Simulation summary

1. Al6 Hf1 Li1(113) (P4/mmm): r²SCAN specific surface energy 1.15 J m⁻²